Computed values

beta-silicon carbide, point defect Ir$_{\mathrm{C}}$, charge state +1, free-carrier scattering neglected; PBEsol (partly with r2SCAN force constants) + T-matrix and Boltzmann transport (remark: the same calculation in r2SCAN missed its lab check on dopants that give free carriers; the defect's scattering is probably a little low; from a small supercell, whose images affect the defect strongly); threshold defect concentration (lowering the lattice thermal conductivity at 300 K by 10%) 2.9e+18 cm⁻³; threshold defect concentration (lowering the lattice thermal conductivity at 300 K by 50%) 4e+19 cm⁻³